{"formula": "a shorted capacitor of polar (Pca21) Hf0.5Zr0.5O2 (001) between W(110) electrodes", "case": "8 cation planes thick, ordered alloy, bcc W strained to fit the film, abrupt single-domain model, polarization counted from cubic fluorite, with Sr in place of all the outermost cations and 1 O removed for each outermost cation at its top interface, at the top electrode", "xc": "TASK on r2SCAN+rVV10 geometries", "remark": "the same calculation in r2SCAN+rVV10 missed its lab check; includes any change in the interface's bonding", "ΔφBn on switching P from pointing toward the electrode to pointing away from it [eV]": -1.59}
{"formula": "MnCl2(10-14)", "case": "reaction Mn(NH2)2* → Mn vacancy + Mn(NH2)2(g) at a top Mn atom (originally bonded to 5 Cl), 1.58 nm² cell", "xc": "rev-vdW-DF2//r2SCAN+rVV10", "remark": "not checked against measurements", "E_des(etch product) [eV]": 2.94}
{"formula": "α-cristobalite SiO2(101) with 4.9 Q3 silanols (single Si-OH) per nm²", "case": "reaction O-Hf(C5H5)2Me* + H2O → O-Hf(C5H5)2(OH)* + CH4 (co-reactant's ligand exchange; following O-H* + HfCp2Me2 → O-Hf(C5H5)2Me* + CH4; the grafted Hf is bonded to one O of the surface), 1.63 nm² supercell", "xc": "transition-state theory on r2SCAN+rVV10", "remark": "this method missed its lab check on barriers; the saddle may be that of another motion", "log10 of the rate constant in s⁻¹ from the adsorbed state at 300 °C": 4.2, "log10 of the rate constant in s⁻¹ from the adsorbed state at 400 °C": 5.5}
{"formula": "H–Si(100)(2×1) with one Si–H bond per dimer atom", "case": "band of the C-H stretch of CH2 bonded to two C (mixed with the antisymmetric C-H stretch of CH2 bonded to C and Si; one mode per cell) at the reacting site after the step Si-H* + Si(nPr)Cl3 → Si-Si(nPr)Cl2* + HCl, 1.2 nm² surface cell", "xc": "r2SCAN+rVV10", "remark": "not checked against measurements; the product may have lower forms", "infrared intensity per cell for polarization perpendicular to the surface [km/mol]": 0.2}